First-principles data

When germanium substituting for silicon (Ge_Si) in disilicon dinitride oxide in Cmc2_1, no. 36 (charge -1, spin 1/2, about C1 symmetry, nucleus: O with 1 Si at 1.61 Å and 1 Ge at 1.89 Å, 1.89 Å from the atom with the most spin) is calculated with r²SCAN on HSE06 geometries (remark: this charge is never the stable one), the ¹⁷O quadrupole coupling constant is 3.74 MHz and the site spin magnetisation (Voronoi-cell integration) is 0.189 electrons.
When a Si dangling bond (backed by two Si and one O) near the interface of SiO2 on Si(001) (model 3) (0.8 Å on the Si side of interface 2, EF − E_VBM(Si) = 0, against free H2 molecules) is calculated with DFT (r2SCAN) (remark: one site in one model; not checked against measurements), the formation energy in charge state +1, referenced to the H-passivated site is 0.75 eV, the formation energy in charge state 0, referenced to the H-passivated site is 1.03 eV and the formation energy in charge state -1, referenced to the H-passivated site is 2.15 eV.
We ran r²SCAN+rVV10 on zinc blende ZnO with Li on 4.17% of the cation sites and Ga on 4.17% of the cation sites (stress-free, one quasi-random Zn44Li2Ga2O48 cell) (remark: not checked against measurements) and found that its energy above the wurtzite phase is 25.2 meV per formula unit.
We ran DFT (PBEsol) on the band of the O-H stretch of OH bonded to Si (one mode per cell) at the reacting site after the step O-HfCl3* + H2O → O-HfCl2(OH)* + HCl (earlier: HfCl4 binds at O-H and loses Cl as HCl) on SiO2(101) (α-cristobalite, 4.9 single silanols/nm²) (supercell cross-section 1.6 nm²) (remark: the product may have lower forms) and found that its bond length averaged over the stretching bonds is 0.975 Å.
When the Σ11 (332)[1-10] symmetric tilt grain boundary in L12 Al3Sc is calculated with DFT (r2SCAN) (remark: a lower structure may exist; may depend on the cell's size), the shortest Al–Al interatomic distance is 2.60 Å, the nearest-neighbour Al–Sc spacing (minimum) is 2.74 Å and the shortest Sc–Sc interatomic distance is 3.70 Å.
When a T-phase (P42/nmc) ZrO2 (101) film with 6 layers of metal ions and vacuum on both sides (indexed on a 3.6 × 3.6 × 5.2 Å cell, 1×2 cell, bare, doped with 2 Y for Zr and 1 O vacancy per 91 Å² cell, dopants in the middle layers) is calculated with one-shot HSE06 on r²SCAN+rVV10 orbitals and geometries (remark: not checked against measurements; the k-mesh can miss a band edge), the IE (higher-E_vac face) is 8.01 eV, the ionisation potential referenced to the lower of the two faces' vacuum levels is 7.79 eV, the electron affinity χ on the side with the higher vacuum level is 2.41 eV, the electron affinity relative to the lower of the film's two vacuum levels is 2.19 eV and the computed E_gap (counting any surface states) is 5.6 eV.
We ran r²SCAN+rVV10 on rev-vdW-DF2 geometries on an ordered monolayer of the thiol C8H18S (R-SH → RS* + H*, R = octyl, H* on a surface anion) on clean Cu2O(111) surface (remark: this kind of calculation missed its lab check; a non-stoichiometric surface may be more stable; at one density or more, the molecules pull a cation off the surface, and may etch it; at one density or more, includes a rearrangement of the surface) and found that its preferred areal density based on per-molecule energy (3.23 versus 4.84) is 3.23 molecules/nm².
We ran r²SCAN+rVV10 on the reaction SiMe3(NMe2) → SiMe3* + NMe2* (with further changes of bonds; SiMe3(NMe2) = (dimethylamino)trimethylsilane) on hydroxylated hexagonal La2O3(0001) slab with a surface OH concentration of 10.0 nm⁻² (simulation cell cross-section 1.20 nm²) (remark: this method missed its lab check on barriers; the slab has a lower form; the surface has many forms, and lower ones may exist) and found that its activation barrier from the adsorbed state is 1.05 eV and its apparent activation energy relative to the separated reactants is 0.25 eV.